DFT results

Q: What does r²SCAN (VASP, relaxed) give for Si-site B at the junction of amorphous Ti₀.₅₀(Si,Ge)0.50 with Si₀.₅Ge₀.₅ (sample no. 1, layer 4, site no. 1, local environment: 2 Ge, 2 Si)?
A: The segregation energy from the bulk is -0.36 eV, the shift of the electron barrier is 0.836 eV and the volume added by the dopant is -11.1 Å³.

Q: What does r²SCAN (VASP, relaxed) give for S_Ge at the a-Ti₀.₅₀(Si,Ge)0.50/Si₀.₅Ge₀.₅ contact (plane 3, site 7, 2 Ge + 2 Si neighbours, wide sample 1)?
A: The segregation energy from the bulk is -1.64 eV, the shift of the electron barrier is -0.377 eV and the volume added by the dopant is 2.33 Å³.

Q: What does r²SCAN (VASP, relaxed, spin orbit: False) give for the indium interstitial at site 1 (2 Ti and 9 Si neighbours) in an amorphous Ti₀.₅₀Si₀.₅₀ contact layer on silicon (sample 4)?
A: The segregation energy from the bulk is -0.693 eV, the shift of the electron barrier is 0.00118 eV and the volume added by the dopant is 12.8 Å³.

Task: estimate the r²SCAN (VASP, relaxed) result for Se replacing Si in atomic layer 2 of the interface between amorphous Ti₀.₅₀(Si,Ge)0.50 and Si₀.₅Ge₀.₅ (site 1, coordinated to 3 Ge and 1 Si, wide sample 1).
Answer: segregation energy from the bulk -1.55 eV, shift of the electron barrier -0.328 eV and volume added by the dopant 2.60 Å³

Q: What does r²SCAN (VASP, relaxed) give for As for Si in plane 4 (site 1, with 1 Ge and 3 Si as neighbours) at a contact of amorphous Ti0.50(Si,Ge)0.50 on Si0.5Ge0.5, sample 2?
A: The segregation energy from the bulk is -0.272 eV, the shift of the electron barrier is -0.480 eV and the volume added by the dopant is 4.74 Å³.

Task: estimate the PET-MAD (a learned potential, unrelaxed) result for a-Ti₀.₅₀Si₀.₅₀/Si interface model 14 with B_Si in plane 2 (site 1, 4 Si in the first shell).
Answer: segregation energy from the bulk -0.128 eV

Q: What does r²SCAN (our DFT code, unrelaxed) give for C substituting for Si on the film side of the interface between Si and amorphous Ti₀.₅₀Si₀.₅₀ (sample 11, site 1, coordinated by 6 Ti and 2 Si)?
A: The segregation energy from the bulk is -0.114 eV and the shift of the electron barrier is 0.00384 eV.

Task: estimate the r²SCAN (VASP, relaxed) result for the amorphous Ti₀.₅₀(Si,Ge)0.50 contact to Si₀.₅Ge₀.₅ with Si replaced by C at film site 6 (sample 12, neighbouring atoms 4 Ti, 1 Ge and 1 Si).
Answer: segregation energy from the bulk -0.725 eV, shift of the electron barrier -0.0461 eV and volume added by the dopant -11.6 Å³

Q: What does HSE06 + spin-orbit coupling give for a-Ti₀.₅₀Si₀.₅₀/Si interface model 3 with Sn_Si in plane 3 (site 1, 4 Si in the first shell)?
A: The segregation energy from the bulk is 0.109 eV and the shift of the electron barrier is -0.0486 eV.

Task: estimate the r²SCAN (VASP, relaxed, force limit: 0.01) result for Se for Si in the film (site 9, with 5 Ti and 1 Si as neighbours) at a contact of amorphous Ti0.50Si0.50 on Si, sample 10.
Answer: segregation energy from the bulk -1.65 eV, shift of the electron barrier -0.0216 eV and volume added by the dopant 1.76 Å³

Task: estimate the HSE06 + spin-orbit coupling result for Ga substituting for Si on the film side of the interface between Si and amorphous Ti₀.₅₀Si₀.₅₀ (sample 15, site 7, coordinated by 7 Ti and 1 Si).
Answer: segregation energy from the bulk -1.03 eV and shift of the electron barrier -0.037 eV

Q: What does r²SCAN (VASP, relaxed) give for In at film void site 3 (neighbors Ti ×4, Ge ×3, Si ×3) in a-Ti₀.₅₀(Si,Ge)0.50/Si₀.₅Ge₀.₅ contact stack sample #17?
A: The segregation energy from the bulk is -1.75 eV, the shift of the electron barrier is -0.0196 eV and the volume added by the dopant is 3.73 Å³.